With PBE+U, we obtain for KMnZrF7 (Cmcm) a maximum local spin moment of 4.690 μ_B.
With PET-OMat-S (machine-learned potential), we obtain for LuW₆Sn₆ (P6/mmm) an average volume per atom of 19.9 Å³ per atom.
Calculations on TiNb₇N₈ (Pmmm) with PET-OMAD-S (machine-learned potential) yield a G_VRH of 147.9 GPa and a VRH-averaged elastic modulus E of 384.7 GPa.
Calculations on SnGe2Si3N8 (C2/m) with PET-OMat-S (machine-learned potential) (remark: without LO-TO splitting) yield a highest Γ-point phonon frequency of 833 cm⁻¹.